{"formula": "MoWS3Se", "sg": "P3m1", "case": "2 + 2 superlattice", "xc": "PBE+D3(BJ)", "orientationally averaged effective hole mass (harmonic average) [m_0]": 0.772}
{"formula": "InAlAsSb", "sg": "Pmm2", "xc": "PBEsol", "remark": "doubtful: the gap is so narrow that the bands may be inverted", "CBM effective mass [m_0]": 0.04}
{"formula": "anatase HfO2", "xc": "LDA", "ω_max(Γ) of the simulation cell [cm⁻¹]": 674.0}
{"formula": "WSSe", "case": "sheet, two layers, turned 180°, S over W", "xc": "PBE+D3(BJ)", "calculated lowest direct bandgap [eV]": 1.211}
{"formula": "MoSeTe", "case": "sheet, two layers, parallel, Se over a hollow", "xc": "HSE06", "calculated lowest direct bandgap [eV]": 1.194}
{"formula": "CoCl2", "case": "sheet", "xc": "LDA", "largest local spin magnetic moment μ_spin [μ_B]": 2.405}
{"formula": "RbLiS", "sg": "P4/nmm", "xc": "r2SCAN", "CBM effective mass [m_0]": 0.35}
{"formula": "ZnSnSbAs", "sg": "P-4", "case": "2 + 2 superlattice", "xc": "PET-MAD-S 1.6 (machine-learned potential)", "E_form [eV atom⁻¹]": -0.17}
{"formula": "CdZn3Se2Te2", "sg": "P3m1", "xc": "Stillinger-Weber (force field)", "stiffness matrix element C44 [GPa]": 26.45, "Hill-averaged Poisson ratio": 0.312, "polycrystalline P-wave velocity [km/s]": 4.284, "speed of sound (shear waves, polycrystal) [km/s]": 2.237, "Debye characteristic temperature from elastic data [K]": 249.4}
{"formula": "chalcopyrite MgGeP2", "xc": "HSE06@PBE", "calculated band gap Eg [eV]": 2.10, "expt.": "MgGeP2 (sphalerite, F-43m): band gap = 2.0 eV"}
{"formula": "SbGaSe2S", "case": "sheet", "xc": "HSEsol", "calculated lowest direct bandgap [eV]": 1.810}
{"formula": "Ni2Pd2SiGe3", "sg": "Pm", "case": "2 + 2 superlattice", "xc": "PET-OMat-S (machine-learned potential)", "mean atomic volume [Å^3/atom]": 14.8}
{"formula": "BaP2", "sg": "P6/mmm", "xc": "LDA", "density of states within about 0.4 eV of the Fermi energy [states/eV per atom]": 0.444}
{"formula": "M-type LuTaO4", "xc": "PBE", "remark": "doubtful", "CBM effective mass [m_0]": 1.69}
{"formula": "SbNbC2", "case": "sheet, two layers, parallel, Sb over Nb", "xc": "LDA", "remark": "doubtful", "E_vac − EF [eV]": 4.93}
{"formula": "BiSbSe3", "case": "sheet, two layers, parallel, Se over a deeper Se", "xc": "r²SCAN+D3(BJ)", "calculated band gap Eg [eV]": 0.64}
{"formula": "SrLaPd4Ge4", "sg": "Pmmn", "case": "2 + 2 superlattice", "xc": "PET-OMat-S (machine-learned potential)", "E_form [eV atom⁻¹]": -0.78}
{"formula": "WMoSe2S2", "sg": "P-6m2", "case": "2 + 2 superlattice", "xc": "PBE", "remark": "doubtful", "orientationally averaged effective hole mass (harmonic average) [m_0]": 0.646}
{"formula": "TiCrN2", "sg": "P4/mmm", "xc": "PET-OMat-S (machine-learned potential)", "E_form [eV atom⁻¹]": -1.10}
{"formula": "PtSe2", "case": "sheet, two layers, parallel, Se over Se", "xc": "r²SCAN+rVV10", "calculated lowest direct bandgap [eV]": 1.168}
{"formula": "ScGe2SbS5", "case": "sheet", "xc": "r²SCAN+rVV10", "lattice parameter a [Å]": 3.803, "average distance from each atom to its closest neighbor [Å]": 2.625, "thickness t measured between outermost atomic centres [Å]": 12.40}
{"formula": "InAlPSb", "sg": "P3m1", "xc": "MACE-MPA-0 (machine-learned potential)", "stiffness matrix element C44 [GPa]": 22.33, "ω_max(Γ) of the simulation cell [cm⁻¹]": 397.9, "Hill-averaged Poisson ratio": 0.310, "empirically predicted hardness HV [GPa]": 3.833, "polycrystalline P-wave velocity [km/s]": 4.607, "speed of sound (shear waves, polycrystal) [km/s]": 2.416}
{"formula": "LuYO3", "sg": "P3m1", "xc": "r2SCAN", "calculated band gap Eg [eV]": 4.74}
{"formula": "La2Pt2SiGe", "sg": "Imm2", "case": "1 + 1 superlattice", "xc": "PET-OMat-S (machine-learned potential)", "B0 [GPa]": 99}
{"formula": "GeC", "case": "sheet, two layers, parallel, C over Ge", "xc": "HSE06", "calculated band gap Eg [eV]": 2.45}
{"formula": "CdI2", "case": "sheet, two layers, parallel, I over a deeper I", "xc": "PBE+D3(BJ)", "lattice parameter a [Å]": 4.239, "average distance from each atom to its closest neighbor [Å]": 2.999, "thickness t measured between outermost atomic centres [Å]": 10.33, "vertical separation of the two layer centers [Å]": 6.857}
{"formula": "NaMgAs", "sg": "P4/nmm", "xc": "PBEsol", "CBM effective mass [m_0]": 0.11}
{"formula": "SnGeSTe", "sg": "Pmc21", "xc": "rev-vdW-DF2", "mean atomic volume [Å^3/atom]": 27.1}
{"formula": "SrPtAs", "sg": "P63/mmc", "xc": "r2SCAN", "density of states within about 0.4 eV of the Fermi energy [states/eV per atom]": 0.499}
{"formula": "CdHgZn2Te4", "sg": "P3m1", "case": "2 + 2 superlattice", "xc": "LDA", "mean atomic volume [Å^3/atom]": 30.4}
{"formula": "WS2", "case": "sheet, two layers, parallel, S over S", "xc": "LDA", "IP [eV]": 5.82}
{"formula": "Sb2Se2Te", "case": "sheet, two layers, parallel, Se over Se", "xc": "PBE+D3(BJ)", "lattice parameter a [Å]": 4.092, "average distance from each atom to its closest neighbor [Å]": 2.908, "thickness t measured between outermost atomic centres [Å]": 16.57, "vertical separation of the two layer centers [Å]": 9.612}